First-principles data

[r²SCANh] PbCdTeO6 (space group P312), neutral O vacancy: net moment change per monovacancy (ΔM_vac) = 0.00 Bohr magnetons